DFT results

When a surface Ni atom (bonded to 6 Si, and to Ru of the adsorbate; 1.3 Å below the adsorbate-free surface's top heavy atom) beside intact adsorbed Ru(EtCp)2 on bare Pnma-NiSi(010) (shortest cell edge along b) (adsorbate coverage of 0.44 per nm²) is calculated with r2SCAN+rVV10 (remark: the thin slab distorts; the surface is metastable, as it has a lower form; partly dissociated, with a bond stretched by over 18%), the length of the shortest nickel–silicon bond is 2.31 Å, the max. Ni-Si bond distance is 2.54 Å and the Ni–Ru(ads) bond length is 2.95 Å.